Computed values

* Hf₆FeNi (I4/mmm): PET-OMat-S (machine-learned potential) lowest zone-center optical phonon frequency (negative if imaginary) 77.66 cm⁻¹
* Hg3S2Se (P3m1): Stillinger-Weber (force field) lowest zone-center optical phonon frequency (negative if imaginary) 42.12 cm⁻¹
* SrAuCuSi2 (I-4m2): PBEsol lowest zone-center optical phonon frequency (negative if imaginary) 71.22 cm⁻¹
* BeCdSe₂ (Pmc2₁): PBEsol lowest zone-center optical phonon frequency (negative if imaginary) 41.93 cm⁻¹